Within HSE06+BSE, F₆PbSr (space group R3̄) (on the lattice of BaPbF6) is found to have a binding energy of the lowest direct exciton of 2.361 eV, an energy of the lowest bright exciton of 3.057 eV and a refractive index at 589 nm with excitons of 1.718.